First-principles data

Task: estimate the r2SCAN on HSE06 geometries result for interstitial O in wurtzite ZnO (space group P63mc) (charge +1, spin 1/2, about C1 symmetry, nucleus: Zn with 4 O at 1.97 to 1.98 Å, 2.92 Å from the atom with the most spin) (remark: the isotropic part lacks core polarization).
Answer: isotropic part of the zinc-67 hyperfine coupling -1.49 MHz and Zn-67 anisotropic HFCC A_dip (A∥ = A_iso + 2A_dip) 0.29 MHz

Task: estimate the DFT-HSE06 result for Ir on Ga's site in InGaZnO4 (space group P2/m) (Ga and Zn ordered in rows, charge +3, spin 1/2, about Cs symmetry, nucleus: Zn with 4 O at 1.92 to 2.22 Å, 3.46 Å from the atom with the most spin, mean of 2 alike) (remark: the isotropic part lacks core polarization).
Answer: isotropic part of the zinc-67 hyperfine coupling -1.17 MHz and Zn-67 anisotropic HFCC A_dip (A∥ = A_iso + 2A_dip) 0.10 MHz

Task: estimate the DD-PBE0 on HSE06 geometries result for Zn on Si's site in 4H-SiC (space group P63mc) (4H polytype, charge 0, spin 1, on the hexagonal site of Si, about Cs symmetry, nucleus: Zn with 4 C at 1.96 to 2.12 Å, part of the defect, 2.12 Å from the atom with the most spin) (remark: the isotropic part lacks core polarization).
Answer: isotropic part of the zinc-67 hyperfine coupling -34.9 MHz and Zn-67 anisotropic HFCC A_dip (A∥ = A_iso + 2A_dip) -5.66 MHz

Q: What does DD-PBE0 on HSE06 geometries give for the complex formed by zinc on a lattice site and germanium on a lattice site in elemental silicon (Si) (charge 0, spin 1, about Cs symmetry, nucleus: Zn with 3 Si at 2.33 to 2.44 Å and 1 Ge at 2.50 Å, part of the defect, 2.5 Å from the atom with the most spin) (remark: the ground state is unsure; the isotropic part lacks core polarization)?
A: The isotropic part of the zinc-67 hyperfine coupling is -11.5 MHz and the Zn-67 anisotropic HFCC A_dip (A∥ = A_iso + 2A_dip) is -4.35 MHz.